At the LDA level, a monolayer of TiOI₂ isostructural with NbOI₂ (in a form with the cell's two metals shifted opposite ways, on its own relaxed lattice) (remark: not checked against measurements; rough, as the gap is nearly or fully closed; the gap closes away from the polar form, so it's sensitive to the k-mesh) shows an energy relative to the polar form of 1.03 meV per 8-atom cell.

At the r²SCAN+rVV10 level, single-layer NbOI₂-type NbOClBr in which Cl and Br occupy alternate bridge sites and each short metal pair straddles a bridging Cl (lowest form kept from a search in a 1×1 cell, on the polar form's lattice, space group P2/m) (remark: not checked against measurements; only roughly relaxed, and may have returned to the polar or another known form) shows an energy relative to the polar form of 8 meV per 8-atom cell, a magnitude of the electrostatic potential step across it of 0.00 V and a thickness between its outer atomic planes of 3.91 Å.